Simulation summary

[r²SCAN] KNaSmTaO5 in P4/nmm, (100) surface, 8.5 Å film: maximum local spin moment = 4.978 Bohr magnetons
[DFT-LDA] CrAsTe in Pca2₁, orthorhombic, (100) slab, d_slab = 6.3 Å: maximum local spin moment = 3.523 Bohr magnetons
[AK13] post-perovskite magnesium metagermanate, Mo_Ge, on 1 of 6 sublattice sites (remark: doubtful: differences from other cells or methods may come from unequal k-meshes, smearings or other settings): maximum local spin moment = 1.796 Bohr magnetons
[r²SCAN] BaSrCrO₄ in P2₁/m, monoclinic, (010) slab, d_slab = 14.4 Å: maximum local spin moment = 1.570 Bohr magnetons
[TASK] BaRuO₄ in I4₁/a, tetragonal (remark: not the ground state): maximum local spin moment = 1.148 Bohr magnetons
[DFT-LDA] Sr₂LaNbN₄ in Pmn2₁, orthorhombic, neutral Va_Nb, 32-site supercell (remark: doubtful: differences from other cells or methods may come from unequal k-meshes, smearings or other settings): maximum local spin moment = 1.129 Bohr magnetons
[r2SCAN+rVV10] Sr₃HfFe₂O₉ in P3̄m1, trigonal: maximum local spin moment = 3.353 Bohr magnetons
[HISS] LaCu₂F₆ in C2/m, monoclinic, (110) slab, d_slab = 11.1 Å: maximum local spin moment = 0.503 Bohr magnetons